Mg2SiO3(OH)2 in P31m / r2SCAN+rVV10 / calculated band gap: 4.42 eV
Mg3ZrO5 in P-1 / r²SCAN / average volume per atom: 10.7 Å³ per atom
InBS3 in P-1 / r2SCAN+rVV10 / calculated band gap: 2.15 eV
Sr3Y2P4 in C2/m / r²SCAN / theoretical density: 3.75 g cm⁻³ / decomposition energy (negative if stable): 52 meV atom⁻¹ / atomization energy per atom: 4.50 eV/atom / density of states at the Fermi level: 0.04 per eV per atom
La2Be2GaGe in P63mc / r²SCAN / magnetic moment: 0.20 μ_B/atom
ZrNbGe in I4/mmm / r²SCAN / average volume per atom: 18.6 Å³ per atom
BaSrPb2Sn2 in P2/m / r2SCAN+rVV10 / average volume per atom: 34.8 Å³ per atom
Tm4B3C4 in P-1 / r²SCAN (remark: 4f moments left out) / magnetic moment: 0.00 μ_B/atom
NiIr5 in Pmmn / r²SCAN / G-modulus: 189 GPa / Young's modulus (Y): 479 GPa
Mn9Pd9C2 in P42/m / r²SCAN / magnetic moment: 0.00 μ_B/atom
CoRhSi in Pnma / r²SCAN / highest magnetic moment on any atom: 1.15 μ_B / volume magnetization μ0M: 0.45 T / absolute value of the spin polarization at EF: 62 % / energy gain of the FM state over the most stable alternative spin configuration: 16 meV per magnetic atom
Cu3Pt2AlIr6S16 (101) surface in I-42m / r²SCAN (remark: may be polar) / γ_surf: 1.07 J/m2
Ca2Cu3Mn3Ti2Tc6O24 in P2 / r2SCAN+U / highest magnetic moment on any atom: 4.33 μ_B / volume magnetization μ0M: 0.22 T / energy gain of the FM state over the most stable alternative spin configuration: -132 meV per magnetic atom
Ta2VFe2CoSb3 in P3m1 / r²SCAN / enthalpy of formation: -0.18 eV/atom
K8Pb2O7(O2) in P1 / r²SCAN / theoretical density: 3.77 g cm⁻³ / decomposition energy (negative if stable): 39 meV atom⁻¹ / atomization energy per atom: 3.32 eV/atom
Ba3ZrO5 in P-4n2 / r²SCAN / average volume per atom: 18.1 Å³ per atom
Ge2WO7 in P21/c / r2SCAN+rVV10 / theoretical density: 7.01 g cm⁻³ / decomposition energy (negative if stable): 47 meV atom⁻¹ / atomization energy per atom: 5.67 eV/atom
ordered Sc0.4Ga0.6N in Pmn21 / r²SCAN / theoretical density: 5.36 g cm⁻³ / decomposition energy (negative if stable): 32 meV atom⁻¹ / atomization energy per atom: 5.28 eV/atom
Na3Mg3Hf7TaN14 in R3 / PBEsol / average volume per atom: 11.3 Å³ per atom
ZrO2 (zirconium(IV) oxide) in P21/m / r2SCAN+rVV10 / magnetic moment: 0.00 μ_B/atom
MoN9 in I4/m / r²SCAN / average volume per atom: 16.9 Å³ per atom
Cs3Sc3Ti2S10 in Cm / HSE06 / calculated band gap: 1.33 eV
Cu3InO3 in R-3c / r²SCAN / calculated minimum direct energy gap: 0.75 eV
YFeAl in Imma, double counting: fixed, bands: r2scan, kelvin: 600 / r2SCAN+DMFT at 600 K with a fixed double counting / share of the density of states projected onto magnetic ions at the poorer gap edge in dynamical mean-field theory (0 if there is no gap or a wide band sets it): 0.00 %